DFT results

one Pt atom on unsupported monolayer h-BN with one missing N atom, at the site where it settles coming from above, 71 atoms per repeat unit of the sheet by HSE06+rVV10 on r2SCAN+rVV10 geometries → absolute HOMO level on the vacuum scale, atom side -3.97 eV, E_LUMO vs. vacuum level on the side with the atom -2.31 eV
β-Si3N4 (0001) facet functionalized with NH2 at 6.0/nm² and NH at 6.0/nm², N atom (bonded to H, and to N of the surface; accepting 2 H bonds from N) of intact adsorbed NH, coverage = 0.67/nm2 by HSE06 ΔSCF on r2SCAN+rVV10 geometries (remark: not checked against measurements; at best metastable, as a reacted form is lower) → N 1s chemical shift referenced to the nitrogen atom bonded to 3 H in the free NH3 molecule -3.93 eV
monoclinic Ga2O3, Mn_Ga, at the Ga site with 6 O neighbors (average distance 2.00 Å), spin moment 3 μB in the +1 charge state and 4 μB in the 0 charge state by DD-r2SCAN (remark: from an extrapolated curve; such barriers missed their lab check, and real ones can be far lower) → classical electron capture barrier at charge +1 from the configuration coordinate diagram 0.54 eV
gas-phase reaction HF + Si(NH2)3 → H + SiF(NH2)3, second reactant: a molecular model of a K centre, which is a threefold Si with an unpaired electron; surface modeled: silicon nitride by ωB97X-D3(BJ) → entropy of the doublet transition state relative to the separated reactants at 298 K and 1 bar -151.3 J/(mol K), ΔE_ZPE (doublet TS minus separated reactants) -1.3 kJ mol⁻¹
single titanium atom on the (100) face of molybdenum by transition-state theory on r2SCAN+rVV10 with PBEsol's prefactor (remark: this method missed its lab check on barriers; the slab's magnetism may be an artefact) → site-to-site jump frequency per path along the easiest direction at 25 °C 2.3 s⁻¹, site-to-site jump frequency per path along the easiest direction at 100 °C 700 s⁻¹, site-to-site jump frequency per path along the easiest direction at 250 °C 460000 s⁻¹, site-to-site jump frequency per path along the easiest direction at 400 °C 1.7e+07 s⁻¹
alpha-quartz SiO2, Si_i, total magnetic moment 0 μB for q = +4 and 1 μB for q = +3, metastable configuration at q = +4 by HISS (remark: one charge is never the lowest (negative U); an unsure charge correction; such values missed their lab check) → vertical emission energy for radiative electron capture at charge state +4 3.78 eV, vertical absorption energy for exciting a valence band electron to the defect at charge +4 5.20 eV
oxidation of the Ge–Sn bond in the GeSn cluster model Ge(OH)3-SnH3 by HO2⁻ in water, extra explicit H2O: 3, etchant: 1 mol/L, reaction type: multistep oxidation by ωB97M-V/SMD//B3LYP-D4 (remark: this method missed its lab check) → reactant-complex free energy at 25 °C, referenced to the free reactants 8.2 kJ mol⁻¹, activation free energy from the separated reactants to the first transition state (Ge–O bond formation) at 25 °C 17.6 kJ mol⁻¹, ΔG(separated reactants → intermediate adduct) at 25 °C 6.1 kJ mol⁻¹, Gibbs energy of the second transition state relative to the separated reactants (Sn-O forms, Ge-Sn breaks, O-O breaks and 2 H transfers, 25 °C) 58.8 kJ/mol, ΔG(separated reactants → product complex) at 25 °C -349.3 kJ mol⁻¹
polar orthorhombic (Pca21) HfO2 with Sm on 12.5% of the cation sites and compensating vacancies on 3.12% of the O sites, stress-free, one quasi-random Hf28Sm4O62 cell, uniform polarization reversal with the polar and spacer layers swapping roles by LDA (remark: the same calculation in r2SCAN+rVV10 missed its lab check; includes an atom's hop to another site; real films switch at far lower fields) → intrinsic switching field from the maximum slope of the energy path, forward 9.1 MV/cm, homogeneous-switching coercive field from the path's steepest slope, backward 3.9 MV/cm
surface decomposition of CHOH* to HCO* + H* on the Si termination of CoSi2(111) by optB88-vdW//rev-vdW-DF2 (remark: not checked against measurements) → ΔE_rxn (species adsorbed separately) -0.48 eV
Ru(0001)-(2×2) with 0.25 ML of O in hcp sites, surface Ru atom (bonded to 9 Ru, and to O of the adsorbate; 1.2 Å below the adsorbate-free surface's top heavy atom) beside intact adsorbed CF3COOH, coverage = 0.99/nm2 by r2SCAN+rVV10 → minimum bond distance r_min(Ru–Ru) 2.58 Å, largest bonded Ru–Ru distance 2.72 Å, surface–adsorbate Ru–O bond length 2.15 Å
a-SiCN:H with 39 at.% H (modeled as Si36N22C28H54), reaction Si-CH3 + H2O → Si-OH + CH4 of one molecule with one Si-CH3 bond, a single typical 1.86 Å bond between the attacked Si (bound to 2 N, 2 C) and the leaving C (bound to 3 H, 1 Si, angles to the bond 110°, 110°, 113°) by r2SCAN+rVV10 (remark: this method missed its lab check on reaction energies; the glass is a bond-switching model) → ΔrG at 25 °C and gas partial pressures of 1 bar each, with the by-product released as a gas -1.15 eV, ΔrG at 400 °C and gas partial pressures of 1 bar each, with the by-product released as a gas -1.10 eV, ΔrG at 900 °C and gas partial pressures of 1 bar each, with the by-product released as a gas -1.01 eV
m-ZrO2, In_Zr, M_tot = 1 μ_B at q = 0, M_tot = 0 μ_B at q = -1 by DD-r2SCAN + one-dimensional multiphonon theory with HSE06 coupling (remark: the same atoms are lower as another defect; the host also self-traps holes; from an extrapolated curve; near or past the s-wave limit, so it only shows fast capture; such values missed their lab check badly, and real capture can be far faster) → direct non-radiative multiphonon capture cross-section for holes at 300 K, defect initially in charge state -1 1.1e-12 cm²